Simulation summary

Task: estimate the transition-state theory on RPBE with rev-vdW-DF2's prefactor result for a single Ir adatom on bare β-Mo2N(001) (remark: the same calculation in r2SCAN+rVV10 missed its lab check on barriers; the adatom is metastable, as it's lower once it enters or rearranges the surface).
Answer: single-path hopping rate in the most favorable direction at 25 °C 3.4e-13 s⁻¹, single-path hopping rate in the most favorable direction at 100 °C 2.8e-08 s⁻¹, single-path hopping rate in the most favorable direction at 250 °C 0.011 s⁻¹ and single-path hopping rate in the most favorable direction at 400 °C 14 s⁻¹

Q: What does transition-state theory on r²SCAN+rVV10 with PBEsol's prefactor give for a single Cu atom adsorbed on a pseudomorphic Co bilayer on Rh(111) (remark: not checked against measurements; the search for paths was incomplete; a lower site may have been missed; the adatom is metastable, as it's lower once it enters or rearranges the surface; the added element's arrangement is assumed; only a scale, as the barrier is under 3 kT)?
A: The single-path hopping rate in the most favorable direction at 250 °C is 1.7e+11 s⁻¹ and the single-path hopping rate in the most favorable direction at 400 °C is 3e+11 s⁻¹.

Q: What does transition-state theory on r²SCAN+rVV10 give for a single Pt adatom on bare WC(0001), ending in W (remark: this method missed its lab check on barriers)?
A: The single-path hopping rate in the most favorable direction at 25 °C is 2.4 s⁻¹, the single-path hopping rate in the most favorable direction at 100 °C is 620 s⁻¹, the single-path hopping rate in the most favorable direction at 250 °C is 340000 s⁻¹ and the single-path hopping rate in the most favorable direction at 400 °C is 1.1e+07 s⁻¹.

Q: What does transition-state theory on r²SCAN+rVV10 give for an isolated Rh adatom on 2 ML of pseudomorphic Rh on Cu(111) (remark: not checked against measurements; a lower route may have been missed; the adatom is partly embedded, or the surface buckles under it; probably depends on the cell's size; the slab's magnetism may be an artefact; the added element's arrangement is assumed; the prefactor is assumed, and may be tenfold off)?
A: The single-path hopping rate in the most favorable direction at 25 °C is 5.7e+08 s⁻¹, the single-path hopping rate in the most favorable direction at 100 °C is 4.6e+09 s⁻¹, the single-path hopping rate in the most favorable direction at 250 °C is 5.4e+10 s⁻¹ and the single-path hopping rate in the most favorable direction at 400 °C is 2.3e+11 s⁻¹.

Task: estimate the transition-state theory on PBEsol result for a single Co atom adsorbed on a pseudomorphic Rh bilayer on Ir(111) (remark: not checked against measurements; the added element's arrangement is assumed).
Answer: single-path hopping rate in the most favorable direction at 25 °C 4.7e+07 s⁻¹, single-path hopping rate in the most favorable direction at 100 °C 4.4e+08 s⁻¹, single-path hopping rate in the most favorable direction at 250 °C 5.8e+09 s⁻¹ and single-path hopping rate in the most favorable direction at 400 °C 2.4e+10 s⁻¹

Task: estimate the transition-state theory on r²SCAN+rVV10 with RPBE's prefactor result for an isolated Au adatom on Ni(100) (remark: this method missed its lab check on barriers).
Answer: single-path hopping rate in the most favorable direction at 25 °C 56 s⁻¹, single-path hopping rate in the most favorable direction at 100 °C 7100 s⁻¹, single-path hopping rate in the most favorable direction at 250 °C 1.8e+06 s⁻¹ and single-path hopping rate in the most favorable direction at 400 °C 3.8e+07 s⁻¹

Q: What does transition-state theory on PBEsol give for a single N adatom on Mo(100) (remark: the same calculation in r2SCAN+rVV10 missed its lab check on barriers; probably depends on the cell's size)?
A: The single-path hopping rate in the most favorable direction at 25 °C is 3.5e-08 s⁻¹, the single-path hopping rate in the most favorable direction at 100 °C is 0.00043 s⁻¹, the single-path hopping rate in the most favorable direction at 250 °C is 20 s⁻¹ and the single-path hopping rate in the most favorable direction at 400 °C is 7600 s⁻¹.

Q: What does transition-state theory on r²SCAN+rVV10 give for a single O adatom on bare TiC(100) (remark: this method missed its lab check on barriers)?
A: The single-path hopping rate in the most favorable direction at 25 °C is 4.4e-12 s⁻¹, the single-path hopping rate in the most favorable direction at 100 °C is 3.4e-07 s⁻¹, the single-path hopping rate in the most favorable direction at 250 °C is 0.13 s⁻¹ and the single-path hopping rate in the most favorable direction at 400 °C is 160 s⁻¹.

Q: What does transition-state theory on rev-vdW-DF2 with r²SCAN+rVV10's prefactor give for an individual Ag atom on an uncovered GaAs(110) substrate (remark: the same calculation in r2SCAN+rVV10 missed its lab check on barriers; the prefactor is assumed, and may be tenfold off; only a scale, as the barrier is under 3 kT)?
A: The single-path hopping rate in the most favorable direction at 400 °C is 8.5e+10 s⁻¹.

Q: What does transition-state theory on r²SCAN+rVV10 with PBEsol's prefactor give for an isolated Mn adatom on Ru(10-10) (remark: this method missed its lab check on barriers; the slab's magnetism may be an artefact; only a scale, as the barrier is under 3 kT)?
A: The single-path hopping rate in the most favorable direction at 400 °C is 3.2e+11 s⁻¹.

Task: estimate the transition-state theory on PBEsol with r²SCAN+rVV10's prefactor result for a single Ge adatom on monolayer h-BN (remark: the same calculation in r2SCAN+rVV10 missed its lab check on barriers; the search for paths was incomplete; a saddle lies slightly off the traced path).
Answer: single-path hopping rate in the most favorable direction at 25 °C 280000 s⁻¹, single-path hopping rate in the most favorable direction at 100 °C 8.3e+06 s⁻¹, single-path hopping rate in the most favorable direction at 250 °C 3.9e+08 s⁻¹ and single-path hopping rate in the most favorable direction at 400 °C 3.3e+09 s⁻¹

Task: estimate the transition-state theory on PBEsol with r²SCAN+rVV10's prefactor result for Cu₁ on 3% biaxially strained (tensile) monolayer WS2 (remark: the same calculation in r2SCAN+rVV10 missed its lab check on barriers).
Answer: single-path hopping rate in the most favorable direction at 25 °C 4.5e+07 s⁻¹, single-path hopping rate in the most favorable direction at 100 °C 4.6e+08 s⁻¹, single-path hopping rate in the most favorable direction at 250 °C 6.6e+09 s⁻¹ and single-path hopping rate in the most favorable direction at 400 °C 2.9e+10 s⁻¹

Task: estimate the transition-state theory on PBEsol result for a single Fe atom on bare low-quartz SiO2(0001) whose surface is closed by siloxane bridges (remark: the same calculation in r2SCAN+rVV10 missed its lab check on barriers; the prefactor is assumed, and may be tenfold off).
Answer: single-path hopping rate in the most favorable direction at 25 °C 8.3e+10 s⁻¹ and single-path hopping rate in the most favorable direction at 100 °C 2.5e+11 s⁻¹

Q: What does transition-state theory on r²SCAN+rVV10 give for a lone Ti atom adsorbed on Au(111) with both in-plane lattice constants expanded by 1.5% (remark: not checked against measurements; only a scale, as the barrier is under 3 kT)?
A: The single-path hopping rate in the most favorable direction at 25 °C is 5e+11 s⁻¹, the single-path hopping rate in the most favorable direction at 100 °C is 7.4e+11 s⁻¹, the single-path hopping rate in the most favorable direction at 250 °C is 1.2e+12 s⁻¹ and the single-path hopping rate in the most favorable direction at 400 °C is 1.5e+12 s⁻¹.

Q: What does transition-state theory on r²SCAN+rVV10 give for a single iron adatom supported on monolayer PtSe2 in the 1T phase (remark: this method missed its lab check on barriers; may depend on the cell and k-mesh)?
A: The single-path hopping rate in the most favorable direction at 25 °C is 120000 s⁻¹, the single-path hopping rate in the most favorable direction at 100 °C is 3.7e+06 s⁻¹, the single-path hopping rate in the most favorable direction at 250 °C is 1.9e+08 s⁻¹ and the single-path hopping rate in the most favorable direction at 400 °C is 1.7e+09 s⁻¹.

Task: estimate the transition-state theory on PBEsol with r²SCAN+rVV10's prefactor result for an isolated Bi adatom on Al(100) (remark: the same calculation in r2SCAN+rVV10 missed its lab check on barriers).
Answer: single-path hopping rate in the most favorable direction at 25 °C 78 s⁻¹, single-path hopping rate in the most favorable direction at 100 °C 9000 s⁻¹, single-path hopping rate in the most favorable direction at 250 °C 2e+06 s⁻¹ and single-path hopping rate in the most favorable direction at 400 °C 4e+07 s⁻¹

Task: estimate the transition-state theory on RPBE with r²SCAN+rVV10's prefactor result for a lone Ni atom adsorbed on W(110) with both in-plane lattice constants expanded by 3% (remark: not checked against measurements).
Answer: single-path hopping rate in the most favorable direction at 25 °C 52000 s⁻¹, single-path hopping rate in the most favorable direction at 100 °C 1.5e+06 s⁻¹, single-path hopping rate in the most favorable direction at 250 °C 6.5e+07 s⁻¹ and single-path hopping rate in the most favorable direction at 400 °C 5.3e+08 s⁻¹

Task: estimate the transition-state theory on r²SCAN+rVV10 result for Cl single adatom on wurtzite-structure ZnO (10-10), no adsorbates (remark: this method missed its lab check on barriers; may depend on the cell and k-mesh).
Answer: single-path hopping rate in the most favorable direction at 25 °C 2.6e+07 s⁻¹, single-path hopping rate in the most favorable direction at 100 °C 3e+08 s⁻¹, single-path hopping rate in the most favorable direction at 250 °C 4.9e+09 s⁻¹ and single-path hopping rate in the most favorable direction at 400 °C 2.3e+10 s⁻¹

Task: estimate the transition-state theory on r²SCAN+rVV10 result for a single Pd adatom on bare CoSi2(111), ending in a Si-Co-Si trilayer (remark: this method missed its lab check on barriers).
Answer: single-path hopping rate in the most favorable direction at 25 °C 1.4e-07 s⁻¹, single-path hopping rate in the most favorable direction at 100 °C 0.0012 s⁻¹, single-path hopping rate in the most favorable direction at 250 °C 38 s⁻¹ and single-path hopping rate in the most favorable direction at 400 °C 12000 s⁻¹

Task: estimate the transition-state theory on r²SCAN+rVV10 with rev-vdW-DF2's prefactor result for a single Sb adatom on bare RuAl(110) (remark: this method missed its lab check on barriers; the program warned about an electronic state; the slab's magnetism may be an artefact).
Answer: single-path hopping rate in the most favorable direction at 25 °C 1.1 s⁻¹, single-path hopping rate in the most favorable direction at 100 °C 320 s⁻¹, single-path hopping rate in the most favorable direction at 250 °C 210000 s⁻¹ and single-path hopping rate in the most favorable direction at 400 °C 7.7e+06 s⁻¹

Task: estimate the transition-state theory on rev-vdW-DF2 with r²SCAN+rVV10's prefactor result for isolated Cr_ad on Cl:Si(100)-(2×1) (one Si–Cl bond per dimer atom) (remark: the same calculation in r2SCAN+rVV10 missed its lab check on barriers; the adatom is metastable, as it's lower once it enters or rearranges the surface).
Answer: single-path hopping rate in the most favorable direction at 25 °C 2.5e+09 s⁻¹, single-path hopping rate in the most favorable direction at 100 °C 8e+09 s⁻¹ and single-path hopping rate in the most favorable direction at 250 °C 3.1e+10 s⁻¹

Q: What does transition-state theory on PBEsol give for an isolated Ni adatom on Pd(111) (remark: the same calculation in r2SCAN+rVV10 missed its lab check on barriers; only a scale, as the barrier is under 3 kT)?
A: The single-path hopping rate in the most favorable direction at 400 °C is 2.3e+11 s⁻¹.

Q: What does transition-state theory on rev-vdW-DF2 with r²SCAN+rVV10's prefactor give for Mn₁ on 1.5% biaxially strained (tensile) monolayer WSe2 (remark: the same calculation in r2SCAN+rVV10 missed its lab check on barriers; a closer site of lower spin may have been missed)?
A: The single-path hopping rate in the most favorable direction at 25 °C is 1.1e+11 s⁻¹ and the single-path hopping rate in the most favorable direction at 100 °C is 2.6e+11 s⁻¹.

Task: estimate the transition-state theory on PBEsol with r²SCAN+rVV10's prefactor result for an isolated Hf adatom on Pt(111) (remark: the same calculation in r2SCAN+rVV10 missed its lab check on barriers).
Answer: single-path hopping rate in the most favorable direction at 25 °C 4.9e+08 s⁻¹, single-path hopping rate in the most favorable direction at 100 °C 2.7e+09 s⁻¹, single-path hopping rate in the most favorable direction at 250 °C 1.9e+10 s⁻¹ and single-path hopping rate in the most favorable direction at 400 °C 5.5e+10 s⁻¹